Computed values

PBEsol run on C6 Nb2 Si3 W1 (P3m1), Nb_W× defect, relative to the pure elements, supercell of 48 atoms finished: formation energy = -1.00 eV
WC run on Al9 Cu4 Pt2 (R3), Au_Pt defect (site 2 of 2), 1 of 4 replaced finished: density of states within about 0.4 eV of the Fermi level = 0.243 states/eV per atom
HSE06 run on As2 Cs2 Ga2 O1, thin (110)-oriented layer, ca. 8 Å thick, in the ordered crystal's own setting, outermost Cs sites occupied by Tl finished: calculated smallest direct gap = 2.095 eV
PBEsol run on Co3 Ni2 Si9 Zn1 (C2/m), dopants close together (remark: doubtful) finished: interaction energy of the pair (negative for attraction) = 0.087 eV
r²SCAN run on Fe1 Nb1 Pd14 (P4/mmm) finished: density of states within about 0.4 eV of the Fermi level = 0.919 states/eV per atom, spin polarisation near the Fermi level = -13.02 %, largest spin moment on one atom = 3.609 μB
PBEsol run on As2 Sb1 Te6 Tl3 (C2/m) (remark: doubtful: it relaxed to a cell whose proportions differ from the given one's by over 8%) finished: formation energy = -0.14 eV per atom
GFN1-xTB (tight binding) run on ordered Si0.5Ge0.5 (P21/m), Bi_Si defect (next to 1 Ge and 3 Si), 1 of 16 replaced finished: calculated gap between filled and empty levels = 0.000 eV
GFN1-xTB (tight binding) run on C1 Ge3 Si4 (P3m1), Sn_C defect, 1 of 4 replaced finished: density of states within about 0.4 eV of the Fermi level = 0.335 states/eV per atom
r2SCAN-L run on Ca1 O3 Sn1 (R-3), Sr_Ca defect, 1 of 6 replaced (remark: doubtful: it includes the strain energy of another functional's geometry) finished: substitution energy = 0.43 eV
r²SCAN run on Bi2 Sn1 Zn1 (I-42d), Sc_Sn defect, 1 of 8 replaced finished: lattice constant a = 6.488 Å, lattice constant c = 13.15 Å, mean distance from the doped site to its 4 nearest neighbours = 2.895 Å, change in volume per atom = -0.337 %
HSE06 run on ordered W1.5Mo0.5Cr (P4/mmm), (101) surface plane, 5.8 Å thick finished: calculated band gap = 0.00 eV
r2SCAN+D3(BJ) run on C1 S2 V2 (P-3m1), atomically thin sheet, 2 monolayers finished: work function = 5.63 eV
r²SCAN run on Ir3 Mo1 O8 (R-3), Cl_O defect (next to 3 Ir), 1 of 16 replaced finished: density of states within about 0.4 eV of the Fermi level = 0.345 states/eV per atom
SOGGA run on Ca2 I6 Mn1 (P-31m), atomically thin sheet, layer number N = 1 finished: net magnetic moment = 0.56 μB per atom
HSE12s run on Nb6 Ti2 Zr1 (C2/m), (010) surface plane, 9.2 Å thick (remark: doubtful: it includes the strain energy of another functional's geometry) finished: surface energy = 2.05 J/m²
r²SCAN run on Pd5 Pt1 (P-6m2), Cd_Pd defect (site 2 of 3), 1 of 45 replaced finished: lattice constant a = 2.740 Å, lattice constant c = 13.94 Å, mean distance from the doped site to its 12 nearest neighbours = 2.791 Å, change in volume per atom = 0.406 %
mBEEF run on nevskite (BiSe), Ag_Bi defect (site 2 of 3), 1 of 18 replaced (remark: doubtful: it includes the strain energy of another functional's geometry) finished: substitution energy = 0.77 eV
HSE06 run on Hf2 In1 Ni4 Zn1, thin (10-10)-oriented layer, thickness t ≈ 7 Å finished: density of states within about 0.2 eV of the Fermi level = 0.350 states/eV per atom
LDA run on Al2 As1 Ga1 Sb2 (P3m1), Zn_Al defect (site 1 of 4), 1 of 16 replaced (remark: doubtful: it includes the strain energy of another functional's geometry) finished: substitution energy = 0.83 eV
r²SCAN run on hexagonal LaH3O3 (P63/m), (0001) surface, 5.7 Å film finished: surface energy = 0.73 J/m²
r2SCAN+rVV10 run on SrSbO2Cl (P21/m), (110) surface, 10.5 Å film finished: ionization potential = 6.23 eV
HSE03 run on Ba1 Nb2 O8 Sn1 (C2/m), (100) surface plane, 4.5 Å thick finished: ionization potential = 6.76 eV
HSE06 run on Ag6 Ba2 La1 (P6/mmm) (remark: doubtful: it includes the strain energy of another functional's geometry) finished: formation energy = -0.24 eV per atom
PBEsol+SOC run on MnRuP4 (P2/m) finished: net magnetic moment = 0.17 μB per atom
r2SCAN+rVV10 run on Mn4GeS8 (F-43m), (001) surface, 13.9 Å film finished: net magnetic moment = 1.20 μB per atom
r²SCAN run on Mo1 Ni2 Si2 (P4/mbm), Sb_Si defect, 1 of 12 replaced finished: density of states within about 0.4 eV of the Fermi level = 0.274 states/eV per atom
r²SCAN run on Sn3Si4Ge7 (R3), As substituting for Ge (site 2 of 3), 1 in 14 finished: lattice constant a = 10.85 Å, lattice constant c = 10.06 Å, mean distance from the doped site to its 4 nearest neighbours = 2.509 Å, change in volume per atom = 1.181 %
PBEsol run on Hg1 Mg1 Te4 Zn2 (I-4) finished: shear modulus (Hill average) = 17.32 GPa, Young's modulus (Hill average) = 45.95 GPa, elastic constant C11 = 59.37 GPa, elastic constant C12 = 37.34 GPa, elastic constant C13 = 36.71 GPa, elastic constant C33 = 57.11 GPa
r²SCAN run on MgBi2O6 (P42/mnm) finished: volume = 12.7 Å³ per atom
r²SCAN run on P1 Se3 Sr1 (P21/c), (100) surface plane, 11.5 Å thick finished: ionization potential = 5.58 eV
vdW-DF3-opt1 run on C1 F2 Sc2 (P-3m1) (remark: doubtful) finished: hole mass (harmonic mean over directions) = 1.058 m_e
r²SCAN run on Ag1 Au2 Pd9 (P4/mmm), Co_Au defect, 1 of 4 replaced finished: density of states within about 0.4 eV of the Fermi level = 0.958 states/eV per atom, spin polarisation near the Fermi level = -17.89 %, largest spin moment on one atom = 2.422 μB